Calculated properties

a-In–Ga–Zn–O with cation ratio In:Ga:Zn = 1:3:6, Ga atom (bonded to 4 O at 1.80 to 1.92 Å), undefected host, quenched structure no. 3 | LAK on r²SCAN geometries (remark: such values missed their lab check; a learned potential made the glass) | quadrupole coupling C_Q of ⁷¹Ga -18.8 MHz
Ruddlesden-Popper Sr2TiO4 with 2 Pb for Sr in 4 formula units, lowest arrangement found, stress-free, space group P-1, the ideal Ruddlesden-Popper cell's axes a ≤ b | DFT (LDA) (remark: the same calculation in PBEsol on the r2SCAN+rVV10 structure missed its lab check) | optical permittivity along a 5.95 | optical permittivity along b 5.85 | optical permittivity along c 5.40